Simulation summary

Q: What does PBE+D3 give for In2Ga3AlAs3P3 (P1) (remark: doubtful: it includes the strain energy of another functional's geometry)?
A: The energy relative to the composition-weighted average of In2Ga3AlAs6 and In2Ga3AlP6 in their C2 forms is 3.838 meV per atom.